| Formula | Symmetry | Functional | Remark | Result |
|---|---|---|---|---|
| tetragonal Zr₅Ru₄Rh | P4/mmm, no. 123 | r2SCAN | - | elastic constant C11 329 GPa; elastic constant C12 120 GPa; elastic constant C13 121 GPa; elastic constant C33 325 GPa; elastic constant C44 63.6 GPa; elastic constant C66 64.0 GPa |
| monoclinic Na₄B₂O₅ | C2/c, no. 15 | r2SCAN | - | elastic constant C11 147 GPa; elastic constant C12 45.1 GPa; elastic constant C13 46.7 GPa; elastic constant C22 117 GPa; elastic constant C23 34.9 GPa; elastic constant C33 57.4 GPa |
| C4H5DyN2O7S | P21/c | r2SCAN+rVV10 | - | elastic constant C11 73.4 GPa; elastic constant C12 13.3 GPa; elastic constant C13 21.1 GPa; elastic constant C22 114 GPa; elastic constant C23 19.8 GPa; elastic constant C33 102 GPa |
| monoclinic MgP₃O₉ | Cc, no. 9 | r2SCAN | - | elastic constant C46 0.9 GPa |
| orthorhombic Sr₂WO₅ | Pnma, no. 62 | r2SCAN | - | elastic constant C44 60.5 GPa; elastic constant C55 66.1 GPa; elastic constant C66 46.2 GPa |
| Ti2Sn3 | Cmce | r2SCAN | - | elastic constant C44 55.2 GPa; elastic constant C55 47.2 GPa; elastic constant C66 42.6 GPa |
| monoclinic RbCrUO₆(NO₃) | P2₁/c, no. 14 | r2SCAN | - | elastic constant C46 2.5 GPa |
| rhombohedral Ba₂PtZn₆Al | R3̄m, no. 166 | r2SCAN | - | elastic constant C11 92.1 GPa; elastic constant C12 55.7 GPa; elastic constant C13 42.4 GPa; elastic constant C33 74.9 GPa; elastic constant C44 31.8 GPa; elastic constant C14 -15.9 GPa |
| monoclinic Na₂VOF₄ | C2/c, no. 15 | r2SCAN+U | - | elastic constant C44 16.4 GPa; elastic constant C55 27.7 GPa; elastic constant C66 8.7 GPa; elastic constant C15 0.7 GPa; elastic constant C25 -4.1 GPa; elastic constant C35 -6.2 GPa |
| monoclinic Na₂SrMg(PO₄)₂ | C2/c, no. 15 | r2SCAN | - | elastic constant C44 57.4 GPa; elastic constant C55 54.4 GPa; elastic constant C66 62.5 GPa; elastic constant C15 -7.9 GPa; elastic constant C25 1.2 GPa; elastic constant C35 -5.9 GPa |
| tetragonal MgMoRh₂ | P4/mmm, no. 123 | r2SCAN | - | elastic constant C11 351 GPa; elastic constant C12 85.6 GPa; elastic constant C13 132 GPa; elastic constant C33 220 GPa; elastic constant C44 120 GPa; elastic constant C66 81.1 GPa |
| monoclinic Sc₂Zr₃Fe₂ | C2/m, no. 12 | r2SCAN | - | elastic constant C44 43.5 GPa; elastic constant C55 35.1 GPa; elastic constant C66 46.0 GPa; elastic constant C15 -6.5 GPa; elastic constant C25 0.9 GPa; elastic constant C35 0.0 GPa |
| tetragonal Sc₄Ir₃Pd | P4/mmm, no. 123 | r2SCAN | - | elastic constant C11 243 GPa; elastic constant C12 103 GPa; elastic constant C13 153 GPa; elastic constant C33 180 GPa; elastic constant C44 74.7 GPa; elastic constant C66 51.3 GPa |
| monoclinic Ca₂CuIrO₆ | P2₁/c, no. 14 | r2SCAN | elastically unstable | elastic constant C44 87.8 GPa; elastic constant C55 68.0 GPa; elastic constant C66 -7.2 GPa; elastic constant C15 -8.1 GPa; elastic constant C25 1.0 GPa; elastic constant C35 -6.3 GPa |
| tetragonal Nb₂CrB₂ | P4/mbm, no. 127 | r2SCAN | - | elastic constant C11 523 GPa; elastic constant C12 132 GPa; elastic constant C13 152 GPa; elastic constant C33 493 GPa; elastic constant C44 229 GPa; elastic constant C66 186 GPa |
| monoclinic K₂Nb₃Br₉ | C2/m, no. 12 | r2SCAN+rVV10 | elastically unstable | elastic constant C11 29.6 GPa; elastic constant C12 22.5 GPa; elastic constant C13 9.2 GPa; elastic constant C22 26.6 GPa; elastic constant C23 4.7 GPa; elastic constant C33 35.0 GPa |
| tetragonal ScTi₃Rh₁₂ | P4/mmm, no. 123 | r2SCAN | - | elastic constant C11 347 GPa; elastic constant C12 184 GPa; elastic constant C13 182 GPa; elastic constant C33 345 GPa; elastic constant C44 160 GPa; elastic constant C66 166 GPa |
| orthorhombic Rh₆Al₅Si | Immm, no. 71 | r2SCAN | - | elastic constant C44 116 GPa; elastic constant C55 139 GPa; elastic constant C66 115 GPa |
| tetragonal Sr₂FeScAsO₃ | P4/nmm, no. 129 | r2SCAN | - | elastic constant C11 170 GPa; elastic constant C12 76.9 GPa; elastic constant C13 53.7 GPa; elastic constant C33 124 GPa; elastic constant C44 54.3 GPa; elastic constant C66 72.8 GPa |
| monoclinic Sr₂Pt₂Si | C2/c, no. 15 | r2SCAN | - | elastic constant C46 6.3 GPa |
| cubic Ba₂ScTaSe₆ | Fm3̄m, no. 225 | r2SCAN+rVV10 | - | elastic constant C11 119 GPa; elastic constant C12 39.6 GPa; elastic constant C44 28.7 GPa |
| triclinic SrMn₂(PO₄)₂ | P1̄, no. 2 | r2SCAN+U | - | elastic constant C24 11.1 GPa; elastic constant C25 5.5 GPa; elastic constant C26 -3.4 GPa; elastic constant C34 -5.1 GPa; elastic constant C35 -19.1 GPa; elastic constant C36 0.5 GPa |
| HfTi2AuC | P4/mmm | r2SCAN | - | elastic constant C11 376 GPa; elastic constant C12 87.2 GPa; elastic constant C13 75.6 GPa; elastic constant C33 387 GPa; elastic constant C44 98.7 GPa; elastic constant C66 106 GPa |
| Y2Pt6Ga | C2/m | r2SCAN | - | elastic constant C11 279 GPa; elastic constant C12 124 GPa; elastic constant C13 117 GPa; elastic constant C22 285 GPa; elastic constant C23 134 GPa; elastic constant C33 228 GPa |